[r²SCAN+rVV10] (001) B2CoNi surface (space group P21/m), 16.0-Å-thick slab: mean density of states in a window of roughly ±0.2 eV centred on EF = 0.453 states/eV per atom
[PBEsol] GeO4Si (space group Cmmm), neutral Vac(Si), 24-atom supercell, referenced to the pure elements: E_form = 14.32 eV